Compound & Space group & Method & Largest atomic spin magnetic moment [μ_B] \\
\hline
In2MnHgF6 (indium manganese mercury fluoride) & Fm-3m, cubic & DSH & 3.006 \\